Simulation summary

PET-OMat-S (machine-learned potential) predicts that HfNbCrN₃ in P3m1 (remark: not the ground state) has a bulk elastic modulus of 229 GPa.
MACE-MPA-0 (machine-learned potential) predicts that MoHfN₂ in P6̄m2 (remark: doubtful: it relaxed to a cell whose proportions differ from the given one's by over 8%) has a bulk elastic modulus of 209 GPa.
PET-OMat-S+D3(BJ) (machine-learned potential) predicts that wurtzite BN has a bulk elastic modulus of 378 GPa. When it is measured, the bulk modulus is 410 GPa (wurtzite).
SevenNet-0 (machine-learned potential) predicts that NiPtIr₂Si₄ in Pm has a bulk elastic modulus of 154 GPa.
PET-OMat-S (machine-learned potential) predicts that NiPtTe₂ in P3̄m1 has a bulk elastic modulus of 103 GPa.
SevenNet-l3i5 (machine-learned potential) gives NiPtFeMn in Pmmm a bulk elastic modulus of 157 GPa.
GGA-PBE predicts that Sr₂NF in R3̄m has a bulk elastic modulus of 54 GPa.
PET-OMat-S (machine-learned potential) predicts that LiAgCl₂ in R3̄m has a bulk elastic modulus of 34 GPa.